Computed values

1. FeSi-type GeRu: G0W0 with the Wannier-Mott model (from r²SCAN) (remark: with the binding by the Wannier-Mott model) energy of the lowest-lying direct excitonic state at the G₀W₀+BSE level 0.40 eV
2. ilmenite-type MgSnO3 in R-3: G0W0 with the Bethe-Salpeter equation (from r²SCAN) energy of the lowest-lying direct excitonic state at the G₀W₀+BSE level 5.20 eV, calculated exciton binding energy included in the optical gap 0.34 eV
3. B2MgO4 in C2/c: G0W0 with the Bethe-Salpeter equation (from r²SCAN) energy of the lowest-lying direct excitonic state at the G₀W₀+BSE level 9.85 eV, calculated exciton binding energy included in the optical gap 0.83 eV
4. α-GaO4P in P3121: G0W0 with the Bethe-Salpeter equation (from r²SCAN) energy of the lowest-lying direct excitonic state at the G₀W₀+BSE level 7.46 eV, calculated exciton binding energy included in the optical gap 0.99 eV
5. La2O2Te in I4/mmm: G0W0 with the Bethe-Salpeter equation (from r²SCAN) energy of the lowest-lying direct excitonic state at the G₀W₀+BSE level 3.68 eV, calculated exciton binding energy included in the optical gap 0.24 eV
6. Na3BiO4 in P2/c: G0W0 with the Bethe-Salpeter equation (from r²SCAN) energy of the lowest-lying direct excitonic state at the G₀W₀+BSE level 2.68 eV, first singlet exciton binding energy using G0W0 levels 0.66 eV
7. O7Sc2Ti2 in C2/m: G0W0 with the Bethe-Salpeter equation (from r²SCAN) energy of the lowest-lying direct excitonic state at the G₀W₀+BSE level 4.76 eV, calculated exciton binding energy included in the optical gap 1.32 eV
8. N3SrW in P21/c: G0W0 with the Bethe-Salpeter equation (from r²SCAN) energy of the lowest-lying direct excitonic state at the G₀W₀+BSE level 2.23 eV, first singlet exciton binding energy using G0W0 levels 0.339 eV
9. MgTe3Zn2 in Cc: G0W0 with the Wannier-Mott model (from r²SCAN) energy of the lowest-lying direct excitonic state at the G₀W₀+BSE level 2.86 eV
10. F2Sr2Te in I4/mmm: G0W0 with the Bethe-Salpeter equation (from r²SCAN) energy of the lowest-lying direct excitonic state at the G₀W₀+BSE level 4.15 eV, calculated exciton binding energy included in the optical gap 0.40 eV
11. AgMg2GaS4 in I-42m: G0W0 with the Wannier-Mott model (from r²SCAN) (remark: with the binding by the Wannier-Mott model) energy of the lowest-lying direct excitonic state at the G₀W₀+BSE level 3.69 eV